First-principles data

a-InGaZnO₄ with OH coverage of 6.9 nm⁻², surface O atom (bonded to H and Ga, and to In of the adsorbate; 0.4 Å below the adsorbate-free surface's top heavy atom) beside intact adsorbed InCp, coverage 0.86 per nm² by PBEsol ΔSCF on r2SCAN+rVV10 geometries (remark: its lab check passed, but had no case like this; one small patch, and a learned potential made the glass; the surface is metastable, as it has a lower form; partly dissociated, with a bond stretched by over 18%) -> O 1s XPS binding energy referred to the vacuum level of the surface before adsorption and calibrated to a single measured peak 536.81 eV, ΔBE(O 1s) vs. the substrate peak 2.17 eV
vitreous Al₂O₃, reaction Al-O + H2O → Al-OH + H-O of one molecule with one Al-O bond, at one 1.95 Å bond picked as typical, with the attacked Al bonded to 5 O, and the leaving O to 3 Al at angles of 98° and 121° to the bond, at the transition state by r2SCAN+rVV10 (remark: a learned potential made the glass; other bonds change too) -> net charge on the attacked Al by Bader partitioning 2.51 e, Bader charge q(O) of the leaving atom -1.64 e, Bader charge on the O atom of the molecule -1.45 e, Bader effective charge of the H atom that undergoes transfer 0.64 e